DFT results

low-density non-crystalline InGaZnO4 (mass density 5.24 g/cm³), O atom (bonded to 2 In and 1 Ga; 3.19 Å from the defect) at an O vacancy holding two H (charge 0; as two H on metals; the missing O was bonded to 2 In and 2 Zn; nearest metals Zn at 2.1 Å, In at 2.2 Å, Zn at 2.6 Å, In at 3.2 Å and Ga at 3.4 Å) / HSE06 on r2SCAN geometries (remark: such values missed their lab check; a learned potential made the glass; includes a lasting rearrangement of the glass) / ¹⁷O quadrupolar coupling constant C_Q 5.18 MHz
amorphous Ga-Zn oxide (Ga:Zn = 2:1), O atom (bonded to 1 Ga and 3 Zn; 3.76 Å from the defect) at interstitial H (charge +1; as a hydroxyl; nearest metals Ga at 2.2 Å, Ga at 2.3 Å, Ga at 2.6 Å, Ga at 2.8 Å and Ga at 3.4 Å) / HSE06 on r2SCAN geometries (remark: such values missed their lab check; a learned potential made the glass) / ¹⁷O quadrupolar coupling constant C_Q 4.03 MHz
amorphous indium gallium zinc oxide with an atomic ratio of In:Ga:Zn = 1:1:2, O atom (bonded to 1 In and 2 Ga; 3.64 Å from the defect) at interstitial H (charge +1; as a hydroxyl; nearest metals Zn at 2.6 Å, In at 2.6 Å, In at 2.8 Å, Zn at 2.8 Å and Ga at 3.0 Å) / DFT (r2SCAN) (remark: such values missed their lab check; a learned potential made the glass) / ¹⁷O quadrupolar coupling constant C_Q 4.87 MHz / asymmetry ηQ of the quadrupole coupling tensor 0.30